{"compound": "OH-terminated α-cristobalite SiO2(101), 4.9 single SiOH/nm²", "system": "reaction O-Ru(EtCp)* + H2O + H2O → O-Ru(OH)* + EtCpH + H2O (co-reactant's ligand exchange; following O-H* + Ru(EtCp)(dmpd) → O-Ru(EtCp)* + Hdmpd; the grafted Ru is bonded to one O and one OH of the surface; dmpd = 2,4-dimethylpentadienyl), 1.63 nm² cell", "method": "rev-vdW-DF2//r²SCAN+rVV10", "remark": "r2SCAN+rVV10 missed its lab check on barriers; a lower path may exist; a spin crossing wasn't calculated; other bonds change too", "energetic span of the reaction path, desorption included (largest rise from any state to a later one) [eV]": 4.40}
{"compound": "hydroxylated monoclinic HfO2(-111) with 2.3 terminal OH, 2.3 bridging OH and 2.3 H2O per nm²", "system": "etch step *Hf + *OH + HF(g) → *Hf-F + H2O(g) (HF turning OH into H2O), 1.31 nm² cell", "method": "HSE06-D3(BJ)//r²SCAN+rVV10", "remark": "not checked against measurements; a better way to the gas may need less", "effective barrier including desorption, defined as the largest rise from any state to a later state [eV]": 1.07}
{"compound": "subsurface N migration toward the (110) surface of Mo", "system": "the most weakly bound atom of an adsorbed layer of 10.7 N atoms/nm² (6 per cell), with the others left on the surface, from its most stable site up to 2.15 Å deep to that on the surface", "method": "rev-vdW-DF2", "remark": "not checked against measurements; the saddle leads to a state with another adatom moved", "overall activation energy (no ZPE) [eV]": 1.57, "ΔE_ZPE (transition state minus initial state) [eV]": -0.04, "frequency prefactor evaluated at 300 °C [s⁻¹]": 9.4e+12}
{"compound": "Ru(0001) whose terrace holds 6.0 Cl atoms per nm²", "system": "etch step *RuO + *Cl → RuOCl(g) (the Ru is an adatom, and takes Cl from the terrace), 1.01 nm² cell", "method": "RPBE//r²SCAN+rVV10", "remark": "not checked against measurements; a structure isn't fully relaxed; other bonds change too; the open-shell product is less sure; the product is barely a minimum", "effective barrier including desorption, defined as the largest rise from any state to a later state [eV]": 2.89}
{"compound": "outward diffusion of C at the Rh(100) surface", "system": "1.7 C atoms/nm², from its most stable site up to 2.15 Å deep to that on the surface", "method": "BEEF-vdW on rescaled rev-vdW-DF2 geometries", "overall activation energy (no ZPE) [eV]": 0.53}
{"compound": "mono-H-terminated Si(100)-(2×1) (one H bonded to each dimer atom)", "system": "etch step (*Si)SiF3 + F(g) → *Si• + SiF4(g) (F• breaking the last Si-Si back bond; once the site has reacted with 2 HF), 1.18 nm² cell", "method": "RPBE//r²SCAN+rVV10", "remark": "r2SCAN+rVV10 missed its lab check on barriers; its electronic state is in doubt; no saddle was found; semilocal DFT tends to lower or remove radicals' barriers", "effective barrier including desorption, defined as the largest rise from any state to a later state [eV]": 0.00}
{"compound": "inward migration of atomic hydrogen at the (111) surface of iridium", "system": "1.7 H atoms/nm², from its most stable site on the surface to that up to 2.15 Å deep", "method": "BEEF-vdW on rescaled rev-vdW-DF2 geometries", "overall activation energy (no ZPE) [eV]": 1.63}